Computed values

rhombohedral TeO3(01-12)/cubic GaP(110) junction by r2SCAN+rVV10 → interface separation energy 2.73 J/m², shortest distance across the interface 1.56 angstrom, interface dipole potential step ΔV 2.95 eV
Pna21 MgGeN2(010) on P-4m2 InGaP2(112) [zincblende (110)] by r2SCAN+rVV10 → interface separation energy 1.41 J/m², shortest distance across the interface 1.72 angstrom, interface dipole potential step ΔV -0.67 eV
interface between Zr3Rh and a-HfSiO4 by DFT (r2SCAN) (remark: a learned potential made the glass) → workfunction of the detached gate metal 3.283 eV, unrelaxed interfacial separation energy per unit area 2.624 J/m²
Ta3Co on amorphous HfO2 by DFT (r2SCAN) (remark: a learned potential made the glass) → workfunction of the detached gate metal 3.999 eV, unrelaxed interfacial separation energy per unit area 3.315 J/m²
hexagonal Ru7B3(11-20)/monoclinic Pt5Se4(001) junction by r2SCAN+rVV10 → interface separation energy 2.64 J/m², shortest distance across the interface 2.20 angstrom, work function difference (Ru7B3 minus Pt5Se4) -0.57 eV
Al0.5Ga0.5As/GaAs on GaAs(110) by HSE06+SOC → conduction-band edge of GaAs above that of Al0.5Ga0.5As -0.353 eV, valence-band edge of Al0.5Ga0.5As above that of GaAs -0.285 eV, theoretical bandgap of Al0.5Ga0.5As 1.943 eV, theoretical bandgap of GaAs 1.304 eV [experiment: the interface of GaAs with Al0.5Ga0.5As: valence band offset = 0.21 eV (in size, optical)]
Rh3Ti on amorphous Al2O3 by DFT (r2SCAN) (remark: a learned potential made the glass) → workfunction of the detached gate metal 4.279 eV, unrelaxed interfacial separation energy per unit area 1.915 J/m²
cubic Mo3Ga(100)/hexagonal CdS(11-20) junction by r2SCAN+rVV10 (remark: this method failed a lab check: work of separation) → interface separation energy 2.14 J/m²
interface between a-B0.7Si0.3O1.65 and GaN by r2SCAN with hybrid band edges (remark: a learned potential made the glass; this method failed a lab check: barrier for electrons) → electron barrier height 4.506 eV
cubic ZnSe(110) on tetragonal SnO2(100) by r2SCAN+rVV10 with HSE06 band edges → valence-band edge of ZnSe above that of SnO2 2.65 eV, conduction-band edge of ZnSe above that of SnO2 2.14 eV
Fm-3m BaF2(111) on F-43m SiGe(110) by r2SCAN+rVV10 with HSE06 band edges → valence-band edge of BaF2 above that of SiGe -5.39 eV, conduction-band edge of BaF2 above that of SiGe 2.44 eV
film of NiSi on InGaAs2(001) by r2SCAN with HSE06 band edges (remark: this method failed a lab check: a barrier's change between two contacts on one III–V crystal; this method failed a lab check: a barrier's change between two nitrides or other such compounds on Si or Ge) → electron injection barrier 0.08 eV, hole injection barrier 0.44 eV
hexagonal WS2(0001) on trigonal SrMg2Sb2(0001) by r2SCAN+rVV10 with HSE06 band edges → valence-band edge of WS2 above that of SrMg2Sb2 -1.21 eV, conduction-band edge of WS2 above that of SrMg2Sb2 -1.00 eV
cubic Cu2O(110)/cubic IrAs3(110) junction by r2SCAN+rVV10 → interface separation energy 1.71 J/m², shortest distance across the interface 2.21 angstrom, interface dipole potential step ΔV 0.12 eV
NiSi2(110)/Si(110) interface with Al substituted for Si, 1.59 x 10^14 cm^-2 by hybrid DFT (HSE06) (remark: an idealized interface; the same calculation in r2SCAN failed its lab check) → Schottky barrier height change for electrons relative to the clean interface -0.04 eV
tetragonal SnO2(100)/trigonal CaSb2O6(11-20) junction by r2SCAN+rVV10 → interface separation energy 1.63 J/m², shortest distance across the interface 1.92 angstrom, interface dipole potential step ΔV -0.07 eV
In0.0625Al0.9375N/Al0.75Ga0.25N on In0.0625Al0.9375N(0001) by HSE06+SOC (remark: this method failed a lab check: barrier for holes) → valence-band edge of In0.0625Al0.9375N above that of Al0.75Ga0.25N -0.053 eV
Pm-3m NdCd(100) on C2/m CuAl(001) by r2SCAN+rVV10 → interface separation energy 2.97 J/m², shortest distance across the interface 2.75 angstrom, work function difference (NdCd minus CuAl) -1.55 eV
cubic Dy2O3(110)/cubic CdSe(110) junction by r2SCAN+rVV10 → interface separation energy 0.68 J/m², shortest distance across the interface 2.20 angstrom, interface dipole potential step ΔV -1.43 eV
Cu(111) on rock salt-structured KCl(110) by r2SCAN+rVV10 (remark: this method failed a lab check: a work of adhesion's change between two substrates) → work of interfacial separation per unit area 0.46 J/m², interfacial work of adhesion (bounded above by 2γ of the metal) 0.46 J/m², contact angle 139 °
tetragonal TiAl3(001)/cubic PrPt2(100) junction by r2SCAN+rVV10 → interface separation energy 3.76 J/m², shortest distance across the interface 2.59 angstrom, work function difference (TiAl3 minus PrPt2) 0.08 eV
monolayer MoS2 on Ta(111) by r2SCAN+rVV10 → unrelaxed separation energy per unit area 2.142 J/m², interfacial spacing 1.889 angstrom, contact work function 3.895 eV, vacuum level change (sheet-covered minus bare surface) 0.846 eV
hexagonal CdS(10-10) on tetragonal LaOF(101) by r2SCAN+rVV10 with HSE06 band edges → valence-band edge of CdS above that of LaOF 1.26 eV, conduction-band edge of CdS above that of LaOF -2.94 eV
cubic ZnSe(110) on cubic Ge(110), coincidence cell 2 by r2SCAN+rVV10 with HSE06 band edges (remark: this method missed its lab check) → valence-band edge of ZnSe above that of Ge -1.60 eV, conduction-band edge of ZnSe above that of Ge 0.07 eV [experiment: the interface of Ge with ZnSe: valence band offset = 1.4 eV (Ge's edge is the higher, photoemission), conduction band offset = 0.51 eV (in size, average value, amorphous and crystalline Ge, photoemission)]
cubic Pb(111)/orthorhombic PdSe2(001) junction by r2SCAN+rVV10 (remark: this method failed a lab check: work of separation) → interface separation energy 0.59 J/m²
orthorhombic ZrO2(210)/hexagonal WN(0001) junction by r2SCAN+rVV10 (remark: an idealized interface; this method failed its lab check) → relaxed-ion inverse interface capacitance -1.8 m²/F, ΔEOT in the static (relaxed-ion) limit -0.6 angstrom
film of TiSi on CdZnTe2(001) by DFT (r2SCAN) → interfacial energy 0.77 J/m²
In(101) on trigonal boria-structured B2O3(01−11) by r2SCAN+rVV10 with HSE06 band edges → electron injection barrier 2.60 eV
monolayer α-In2Se3 (tetrahedral In down) on a Pb(110) electrode by r2SCAN+rVV10 → unrelaxed separation energy per unit area 0.337 J/m², interfacial spacing 3.03 angstrom, contact work function 3.774 eV, vacuum level change (sheet-covered minus bare surface) 1.731 eV
film of AuSn on GaAs(001) by DFT (r2SCAN) → interfacial energy 0.72 J/m²
cubic LuMg(100)/rhombohedral Al2O3(11-23) junction by r2SCAN+rVV10 (remark: this method failed a lab check: work of separation) → interface separation energy 2.59 J/m²
PbFI/In2Se3-down vdW heterojunction by r2SCAN+rVV10 with HSE06 band edges → conduction-band edge of PbFI above that of In2Se3-down -0.182 eV